First-principles data

Crystal	System	Functional	Remark	TS Co···C distance (bond cleavage) [angstrom]	Modulus of the imaginary harmonic frequency of the transition structure on a rigid slab [cm-1]	q_Bader(ads) at the TS [e]	ZPE correction to E_a,fwd [eV]
reaction CoCp(CO)2* → Co(CO)2* + (Cp)* on Si-terminated CoSi2(111) precovered with 2.7 N(CH3)2 per nm²	surface cell area 1.49 nm²	rev-vdW-DF2	a lower path may have been missed; the saddle is mainly another motion than the bond's breaking; DFT didn't follow the whole path	2.10	69	-0.60	-0.10